Calculated properties

With LAK on r2SCAN geometries, we obtain for an In atom (neighbours O at 2.06, 2.12 and 2.12 Å; nearest metal Zn at 3.10 Å; 1.82 Å from the defect) with the most spin in its sphere at an O vacancy (charge +1; the missing O was bonded to 1 In, 1 Ga and 1 Zn; nearest metals In at 1.8 Å, Zn at 2.0 Å, Ga at 2.8 Å, In at 3.6 Å and Zn at 4.0 Å) in low-density non-crystalline InGaZnO4 (mass density 4.75 g/cm³) (remark: not checked against measurements; a learned potential made the glass; the isotropic part lacks core polarization; this form is never the stable one in HSE06) an isotropic hyperfine parameter a for In-115 of 4119 MHz, an A_min(¹¹⁵In) (hyperfine principal value of smallest magnitude) of 4007 MHz, an A_mid(¹¹⁵In) (hyperfine principal value of intermediate magnitude) of 4012 MHz and a principal hyperfine parameter A_ii of ¹¹⁵In (largest in magnitude) of 4337 MHz.